DFT results

Task: estimate the PBEsol result for orthorhombic Mn6 Nb1 Ta2 V3 (space group Cmmm) (remark: doubtful: it relaxed to a cell whose proportions differ from the given one's by over 8%).
Answer: calculated band gap 0.0 eV

Q: What does HSE06 give for CsAgTe (space group P4/nmm)?
A: The calculated band gap is 1.7 eV.

Q: What does HSE06 give for hexagonal K1 Lu1 O2 (space group P6_3/mmc)?
A: The calculated band gap is 5.3 eV.

Q: What does DD-r²SCANH give for tetragonal ordered Mg0.5Zn0.5S (space group I-42d) (under 1 GPa)?
A: The calculated band gap is 4.9 eV.

Task: estimate the HSEsol result for Ag2NiCu (space group P4/mmm).
Answer: calculated band gap 0.0 eV

Task: estimate the HSE06 result for Na2H2ClF3 (space group Pm) (+4.5% biaxial strain in the (001) plane, other dimensions held).
Answer: calculated band gap 6.2 eV

Q: What does HSE06 give for rhombohedral O6 Sb1 Sc1 Sr2 (space group R-3)?
A: The calculated band gap is 5.8 eV.

Q: What does r²SCAN50 give for rhombohedral Ba2 C1 N2 O1 (space group R-3m)?
A: The calculated band gap is 7.0 eV.

Q: What does r2SCAN give for orthorhombic Cd5 Hg2 S6 Se1 (space group Imm2)?
A: The calculated band gap is 0.7 eV.

Task: estimate the HISS+SOC result for orthorhombic Ru1 V5 (space group Cmmm) ((100) in-plane biaxial strain of -1.5%).
Answer: calculated band gap 0.0 eV

Q: What does HSE06 give for hexagonal Hf4 N2 P1 Sn1 (space group P-6m2)?
A: The calculated band gap is 0.0 eV.

Task: estimate the GW (G0W0 from HSE06) result for tetragonal Ba2 Br1 In1 O3 (space group P4/nmm) ((001) in-plane biaxial strain of +1%).
Answer: calculated band gap 3.6 eV

Task: estimate the HSE12s result for trigonal Pt1 S3 Sn2 Te3 (space group P3m1).
Answer: calculated band gap 0.0 eV

Task: estimate the LDA result for GaB2P2Sb (space group P3m1) (at 20 GPa).
Answer: calculated band gap 0.0 eV

Task: estimate the HSE06+D3(BJ) result for trigonal Pt3 S3 Se1 Te2 (space group P3m1) ((0001) in-plane biaxial strain of +2.4%).
Answer: calculated band gap 0.0 eV

Q: What does HSE06 give for AgCd2BO4 (space group I-42m) (on the lattice of AgZn2BO4)?
A: The calculated band gap is 1.7 eV.